Crystal, Symmetry, System, Method, Result
Be2 Cd1 S4 Zn1, Pm, on the lattice of Be2ZnCdSe4, HSE06+BSE, refractive index at 589 nm with excitons 2.582
Al5 Mg1, P-62m, -, DFT (PBEsol), volume 17.2 Å³ per atom
Cd1 Hg2 S3, Imm2, -, PET-OMat-S (machine-learned potential), lowest optical phonon at the zone centre (negative if imaginary) 28.15 cm⁻¹; mean lattice thermal conductivity at 300 K 1.276 W/(m K); mean lattice thermal conductivity at 300 K with a single isotope of each element 1.284 W/(m K)
Ge3Si2C3, Fmm2, -, vdW-DF2, volume 14.8 Å³ per atom
Y4As3Sb, Cmmm, -, DFT (PBEsol), elastic Debye temperature 326.5 K
YAg, Pm-3m, -, r2SCAN meta-GGA, "density of states within about 0.2 eV of the Fermi level 0.586 states/eV per atom; mean Fermi velocity 6.149 10⁵ m/s; Drude plasma energy (mean over directions) 5.082 eV; resistivity times mean free path, ρλ (mean over directions) 12.62 10⁻¹⁶ Ω m²"
Ca2 Cd1 O6 W1, R3, -, B1WC, calculated band gap 4.58 eV
Au2 Ba1 Te2, I4/mmm, -, HSE06 hybrid DFT, energy of formation -0.73 eV per atom
Al1 As1 Ga3 Sb3, Pmm2, -, TPSS, volume 27.8 Å³ per atom
Cr1 Mo1 Ta4 Ti4, P-1, -, HSE12s, volume 16.7 Å³ per atom
V2WB6, R-3m, -, HISS, lowest optical phonon at the zone centre (negative if imaginary) 220.0 cm⁻¹
Ag2 Cl6 Pb1 Sr1, R-3, -, DFT (PBEsol), volume 28.2 Å³ per atom
Li1 Pb1 Rh1 Zr1, F-43m, -, WC, mean electron mass 2.55 electron masses
Be1 Mg1 Se2, P-4m2, -, MACE-MPA-0 (machine-learned potential), volume 22.0 Å³ per atom
Cu1 Ge1 Zn1, F-43m, -, AM05, density of states within about 0.2 eV of the Fermi level 0.304 states/eV per atom; mean Fermi velocity 11.01 10⁵ m/s; shear modulus (Hill average) 29.62 GPa; Young's modulus (Hill average) 80.68 GPa; elastic constant C11 122.7 GPa; elastic constant C12 84.48 GPa
InGa4SbP4, Cm, -, HSE06 hybrid DFT, calculated band gap 1.32 eV